Simulation summary

We ran PBEsol on trigonal Na$_2$LiCoH$_6$ (P$\bar{3}$m1) and found that its mean electron mass is 0.70 m_e.
When orthorhombic Ba$_3$Ga$_2$Ge$_2$ (Immm) ((001)-plane biaxial strain: +2.4%) is calculated with PBEsol, the density of states within about 0.2 eV of the Fermi level is 0.395 states/eV per atom, the energy relative to the unstrained cell is 7.708 meV/atom and the mean in-plane stress, positive in tension is 1.680 GPa.
When VMo2Si3C6 (P3m1) (+1% uniaxial strain along [1-100]) is calculated with LDA, the density of states within about 0.4 eV of the Fermi level is 0.328 states/eV per atom.
We ran PBEsol on orthorhombic SrBeSi (Pnma) and found that its energy of formation is -0.25 eV/atom.
We ran PBEsol+DMFT on V2Pt3S6Se4 (P3m1) (on the lattice of Nb2Pt3S6Se4) and found that its computed band gap is 0.00 eV.
We ran MACE-MPA-0 (machine-learned potential) on Mn2Al (I4/mmm) (-1% biaxial strain in the (110) plane) and found that its volume is 11.5 Å³/atom.
When Y5Ti3N8 (R-3m) (C2/m order with 50% unlike pairs) is calculated with PBEsol, the density of states within about 0.4 eV of the Fermi level is 0.268 states/eV per atom and the energy relative to the R-3m order is 0.000 meV/atom.
We ran LDA on cubic AsO$_2$ (Im$\bar{3}$m) and found that its density of states within about 0.4 eV of the Fermi level is 0.480 states/eV per atom.
When monoclinic C$_2$F$_6$Se (P2$_1$/m) (at p = 1.5 GPa) is calculated with HSE06+D3, the computed band gap is 4.38 eV.
We ran rVV10 on monoclinic C$_8$H$_4$F$_2$O$_2$ (C2/c) and found that its computed band gap is 3.19 eV.
When SrBi2O6 (P-31m) is calculated with rSCAN, the computed band gap is 1.78 eV. Experimentally, it has an optical gap of 2.0 eV (diffuse reflectance).
We ran r2SCAN+D3(BJ) on monoclinic C$_5$H$_4$Br$_2$OS$_2$ (C2/c) (at p = 3 GPa) and found that its hole mass (harmonic mean over directions) is 0.796 m_e.